Calculated properties

Formula & Symmetry & System & Functional & Remark & Ionization potential [eV] \\
\hline
bismuth indate & R3c & (11-20) face, t$_{film}$ = 8.8 Å & r²SCAN & - & 6.17 \\
BeCN$_2$ & I-42d & (110) face, t$_{film}$ = 5.4 Å & r²SCAN & - & 6.82 \\
Ga$_3$P$_2$As & Cc & (010) face, t$_{film}$ = 5.8 Å & HISS & - & 6.02 \\
PbCdSTe & R3m & (11-20) face, t$_{film}$ = 8.4 Å & r²SCAN & - & 5.09 \\
Fr2TaOCl5 & I4mm & (100) surface, 10.6 Å film & HISS & - & 8.13 \\
beta-tellurium trioxide & - & (10-10) face, t$_{film}$ = 4.3 Å & r²SCAN & doubtful: the cells may differ in a second way, such as a distortion that only some of them made, so their differences needn't come from the stated change & 9.32 \\
Cs$_2$CuAuI$_6$ & I4/mmm & (100) face, t$_{film}$ = 4.0 Å & HSE & - & 5.92 \\
Rb2NaNiF6 & Fm-3m & (110) surface, 11.8 Å film & r²SCAN & - & 6.18 \\
Ag2Cr2SiS6 & C2/m & (010) surface, 10.2 Å film & HSE12 & not the ground state & 6.09 \\
tungsten telluride & - & nanosheet & LDA & - & 5.03 \\
Be2CdSe3 & Fdd2 & (010) surface, 11.6 Å film & GGA-PBEsol & - & 5.71 \\
ordered MgSe$_{0.8}$Te$_{0.2}$ & I-4m2 & (100) face, t$_{film}$ = 8.6 Å & rVV10 & - & 5.60 \\
CsTlO2 & R-3m & (11-20) surface, 3.5 Å film & WC & - & 4.15 \\
RbAgHgTe$_2$ & C2/m & (100) face, t$_{film}$ = 20.6 Å & LDA & - & 4.07 \\
AlCl3 & R-3 & sheet, 4 layers & r2SCAN+D3(BJ) & - & 8.27 \\
Pb$_2$HgS$_3$ & C2/m & (100) face, t$_{film}$ = 12.0 Å & r2SCAN+SOC & - & 4.78 \\
orange mercury(II) iodide & I4$_1$/amd & nanosheet, thickness of 2 layers & r2SCAN+D3(BJ) & - & 6.48 \\
In$_3$GaPSb$_3$ & Cm & (010) face, t$_{film}$ = 4.4 Å & HSE & - & 5.31 \\
FrNa$_2$SbS$_4$ & I-42m & (100) face, t$_{film}$ = 3.7 Å & r²SCAN & - & 5.84 \\
β-silver gallium oxide & - & (010) face, t$_{film}$ = 10.6 Å & GGA-PBEsol & - & 6.44 \\
SrCO3 & Ama2 & (110) surface, 8.0 Å film & r²SCAN & - & 5.63 \\
Fr$_2$PdBr$_6$ & Fm-3m & (111) face, t$_{film}$ = 18.6 Å & GGA-PBEsol & - & 6.02 \\
Bi$_5$SbSe$_3$Te$_6$ & Cm & nanosheet, thickness of 2 layers & HSE06+D3(BJ) & doubtful & 5.63 \\
LaSO & Cmce & (110) face, t$_{film}$ = 10.7 Å & r2SCAN+D4 & - & 3.81 \\